| compound | space group | case | method | result |
|---|---|---|---|---|
| cubic Li3CdIr4Rh4Al4 | P-43m, no. 215 | - | SevenNet-0 (machine-learned potential) | Hill shear modulus 57.73 GPa; isotropic Young's modulus in the Voigt–Reuss–Hill (VRH) scheme 157.4 GPa; elastic modulus C11 243.7 GPa; elastic modulus C12 166.0 GPa; elastic modulus C44 75.27 GPa; Poisson's ratio ν_H in the Hill approximation 0.363 |
| rhombohedral Mg4STe3 | R3m, no. 160 | - | r2SCAN meta-GGA | Hill shear modulus 14.81 GPa; isotropic Young's modulus in the Voigt–Reuss–Hill (VRH) scheme 39.67 GPa; elastic modulus C11 64.28 GPa; elastic modulus C12 30.00 GPa; elastic modulus C13 27.19 GPa |
| monoclinic Pb2ZnSnTe4 | P2/m, no. 10 | - | SevenNet-l3i5 (machine-learned potential) | Hill shear modulus 13.57 GPa; isotropic Young's modulus in the Voigt–Reuss–Hill (VRH) scheme 36.52 GPa; Poisson's ratio ν_H in the Hill approximation 0.345; longitudinal wave velocity of the polycrystalline aggregate 2.816 km/s; aggregate shear-wave velocity V_S 1.370 km/s; Debye temperature from elastic constants 144.6 K |
| cubic Ca2AlNbO6 | Fm-3m, no. 225 | - | SevenNet-l3i5 (machine-learned potential) | Hill shear modulus 91.57 GPa; isotropic Young's modulus in the Voigt–Reuss–Hill (VRH) scheme 234.1 GPa; elastic modulus C11 297.1 GPa; elastic modulus C12 115.4 GPa; elastic modulus C44 92.04 GPa; Poisson's ratio ν_H in the Hill approximation 0.278 |
| C16H10ZnN4O2 | P-1 | - | rVV10 | Hill shear modulus 5.37 GPa; isotropic Young's modulus in the Voigt–Reuss–Hill (VRH) scheme 14.69 GPa; Poisson's ratio ν_H in the Hill approximation 0.369 |
| orthorhombic Zr2CrMnFe2 | Cmcm, no. 63 | - | PET-OMat-S (machine-learned potential) | Hill shear modulus 46.01 GPa; isotropic Young's modulus in the Voigt–Reuss–Hill (VRH) scheme 121.0 GPa; Poisson's ratio ν_H in the Hill approximation 0.315; longitudinal wave velocity of the polycrystalline aggregate 4.718 km/s; aggregate shear-wave velocity V_S 2.454 km/s; Debye temperature from elastic constants 335.1 K |
| rhombohedral TlSbF6 | R-3m, no. 166 | initial space group C2/m | DFT (PBEsol) | Hill shear modulus 7.20 GPa; isotropic Young's modulus in the Voigt–Reuss–Hill (VRH) scheme 19.21 GPa; elastic modulus C11 32.60 GPa; elastic modulus C12 16.87 GPa; elastic modulus C13 10.30 GPa |
| Nb4B2SnSe | P-6m2 | - | MACE-MPA-0 (machine-learned potential) | Hill shear modulus 80.64 GPa; isotropic Young's modulus in the Voigt–Reuss–Hill (VRH) scheme 203.6 GPa; elastic modulus C11 238.5 GPa; elastic modulus C12 65.35 GPa; elastic modulus C13 107.8 GPa; elastic modulus C33 257.4 GPa |
| orthorhombic V3IrRh | Cmcm, no. 63 | - | PET-OMat-S (machine-learned potential) | Hill shear modulus 69.95 GPa; isotropic Young's modulus in the Voigt–Reuss–Hill (VRH) scheme 188.2 GPa; highest Γ-point phonon frequency of the simulation cell 311.7 cm-1; ΔE relative to the Cmmm configuration 0.048 meV per atom; Poisson's ratio ν_H in the Hill approximation 0.345; longitudinal wave velocity of the polycrystalline aggregate 5.244 km/s |
| cubic HfMnRhGe | F-43m, no. 216 | - | BEEF-vdW | Hill shear modulus 80.89 GPa; isotropic Young's modulus in the Voigt–Reuss–Hill (VRH) scheme 211.9 GPa; elastic modulus C11 306.3 GPa; elastic modulus C12 125.5 GPa; elastic modulus C44 75.09 GPa; Poisson's ratio ν_H in the Hill approximation 0.310 |
| trigonal CoNi2 | P-3m1, no. 164 | - | MACE-MPA-0 (machine-learned potential) | Hill shear modulus 102.5 GPa; isotropic Young's modulus in the Voigt–Reuss–Hill (VRH) scheme 264.4 GPa; elastic modulus C11 371.1 GPa; elastic modulus C12 143.5 GPa; elastic modulus C13 117.6 GPa; elastic modulus C33 386.7 GPa |
| monoclinic YScTl2Se4 | P2/m, no. 10 | - | PET-OMat-S (machine-learned potential) | Hill shear modulus 22.96 GPa; isotropic Young's modulus in the Voigt–Reuss–Hill (VRH) scheme 57.87 GPa; Poisson's ratio ν_H in the Hill approximation 0.260; longitudinal wave velocity of the polycrystalline aggregate 3.341 km/s; aggregate shear-wave velocity V_S 1.902 km/s; Debye temperature from elastic constants 207.1 K |
| trigonal TiNbInC | P-3m1, no. 164 | at the lattice parameters of HfNbInC | MACE-MPA-0 (machine-learned potential) | Hill shear modulus 66.09 GPa; isotropic Young's modulus in the Voigt–Reuss–Hill (VRH) scheme 162.0 GPa; elastic modulus C11 202.7 GPa; elastic modulus C12 61.68 GPa; elastic modulus C13 41.31 GPa; elastic modulus C33 192.9 GPa |
| rock-salt YSb | Fm-3m | - | PET-MAD-S 1.6 (machine-learned potential) | Hill shear modulus 35.92 GPa; isotropic Young's modulus in the Voigt–Reuss–Hill (VRH) scheme 89.47 GPa; elastic modulus C11 141.7 GPa; elastic modulus C12 16.98 GPa; elastic modulus C44 24.41 GPa; Poisson's ratio ν_H in the Hill approximation 0.245 |
| monoclinic Y2PdSi | P2_1/m, no. 11 | - | MACE-MPA-0 (machine-learned potential) | Hill shear modulus 30.72 GPa; isotropic Young's modulus in the Voigt–Reuss–Hill (VRH) scheme 81.20 GPa; Poisson's ratio ν_H in the Hill approximation 0.322; longitudinal wave velocity of the polycrystalline aggregate 4.517 km/s; aggregate shear-wave velocity V_S 2.316 km/s; Debye temperature from elastic constants 273.0 K |
| orthorhombic V2Pd2GeSi | Pmc2_1, no. 26 | - | PET-OMat-S (machine-learned potential) | Hill shear modulus 65.64 GPa; isotropic Young's modulus in the Voigt–Reuss–Hill (VRH) scheme 170.9 GPa; Poisson's ratio ν_H in the Hill approximation 0.302; longitudinal wave velocity of the polycrystalline aggregate 5.434 km/s; aggregate shear-wave velocity V_S 2.894 km/s; Debye temperature from elastic constants 393.2 K |